Formula; System; Theory; Remark; Result
HfCp(NMe2)3 adsorbed on bare bixbyite In2O3(111); molecular adsorbate, areal density 0.56 nm⁻²; ωB97M-V//r2SCAN+rVV10; not checked against measurements; binding energy to the surface (negative if bound) -2.87 eV
Mo(110), with half a layer of O in threefold hollows (2×1); "C atom (in CH3; bonded to 3 H, and to 3 Mo of the surface) of reacted GaMe3 (split into C2H6Ga (on O) and CH3 (on Mo)), coverage 0.89 per nm²"; RPBE ΔSCF on r2SCAN+rVV10 geometries; "its lab check passed, but had no case like this; other products may be lower"; Fermi-referenced C 1s XPS binding energy calibrated to a single measured peak 283.85 eV
unmodified copper (111); ordered monolayer of the phosphonic acid C6H2F5O3P (R-PO(OH)2 → RPO3H* + ½ H2, R = pentafluorophenyl), grafting density 3.64 molecules/nm², 2 per simulation cell; BEEF-vdW on rev-vdW-DF2 geometries; not checked against measurements; "grafting energy per molecule from the vapour onto the ungrafted surface (favourable when negative) -1.24 eV; work function of the bare surface 4.97 eV"
Si(111) surface with each topmost Si atom capped by a single CH3; etch step (*Si)3Si(CH3) + HF(g) → (*Si)2SiF(CH3) + *SiH (HF breaking the Si-Si back bond), lateral cell size: 1.15 nm²; HSE06-D3(BJ)//r2SCAN+rVV10 with a CCSD(T) cluster correction; not checked against measurements; "adsorption energy E_ads before reaction (negative = exothermic) -0.11 eV; reaction energy from separated reactants to product 0.23 eV"